FeRh5Al4 (P4/mmm) by r2SCAN => reflectance at 450 nm 50 %, reflectance at 550 nm 48 %, reflectance at 633 nm 49 %, reflectance at 650 nm 50 %
ZrFeZn2 (Cmcm) by r2SCAN => V_zz(Zr) 1.28 ×10²¹ V/m², asymmetry parameter of the electric field gradient at Zr 0.85, magnitude of e²qQ/h at the Zr site 5.45 MHz, highest NQR transition frequency for Zr 1.48 MHz, V_zz(Fe) 3.41 ×10²¹ V/m², asymmetry parameter of the electric field gradient at Fe 0.74
C16H12NiO12 (P-1) by r2SCAN+rVV10 => calculated smallest direct band-gap energy E_g,dir 1.78 eV
SrMnS₂ (P2₁/c, #14) by r2SCAN => elastic stiffness constant C46 -6.8 GPa
Mg3InSn2 (Cmmm) by r2SCAN => V_zz(In) -4.49 ×10²¹ V/m², asymmetry parameter of the electric field gradient at In 0.02, magnitude of e²qQ/h at the In site 83.9 MHz, highest NQR transition frequency for In 14.0 MHz, V_zz(Sn) -11.1 ×10²¹ V/m², asymmetry parameter of the electric field gradient at Sn 0.02
FeVSe₂ (P-4m2, #115) by r2SCAN+rVV10 => ε″ (interband, 0.5 eV) 7.8, ε″ (interband, 0.75 eV) 5.5, ε″ (interband, 1 eV) 7.0, ε″ (interband, 1.25 eV) 6.5, ε″ (interband, 1.5 eV) 8.0, ε″ (interband, 2 eV) 5.1
BaPdAl₄ (Cmcm, #63) by r2SCAN => V_zz(Ba) 7.48 ×10²¹ V/m², asymmetry parameter of the electric field gradient at Ba 0.67, magnitude of e²qQ/h at the Ba site 42.7 MHz, highest NQR transition frequency for Ba 22.9 MHz, V_zz(Pd) -1.80 ×10²¹ V/m², asymmetry parameter of the electric field gradient at Pd 0.11
Y₂PtAl₃ (R-3m, #166) by r2SCAN => unscreened free-carrier plasma energy ħω_p 4.17 eV, minimum principal-axis bare plasma energy ħω_p,min 3.99 eV, energy of the lowest plasmon mode 15.14 eV, −Re(ε)/Im(ε) at a wavelength of 633 nm 0.43, α_s (opaque sample) 38 %, daylight transmittance of a 10 nm film 29 %
CoPtNpO₆ (P-31c, #163) by r2SCAN+U => V_zz(Co) 9.36 ×10²¹ V/m², asymmetry parameter of the electric field gradient at Co 0.00, magnitude of e²qQ/h at the Co site 95.0 MHz, highest NQR transition frequency for Co 20.4 MHz, V_zz(O) 11.1 ×10²¹ V/m², asymmetry parameter of the electric field gradient at O 0.77
Hf2Mn3Si4 (P21/c) by r2SCAN => mean Bader basin volume V_Bader of Hf 13.7 Å³, mean Bader basin volume V_Bader of Mn 11.6 Å³, mean Bader basin volume V_Bader of Si 17.0 Å³
AgAu₄In (Cmmm, #65) by r2SCAN => maximum ρλ over the transport axes 10.0 ×10⁻¹⁶ Ω m²
MgFeSi₂O₆ (C2/c, #15) by r2SCAN+U => shear elastic modulus 52.0 GPa, Young's modulus of elasticity 137 GPa, transverse contraction ratio 0.31, calculated density 3.47 g/cm³, bulk modulus of elasticity 120 GPa, universal elastic anisotropy index 0.49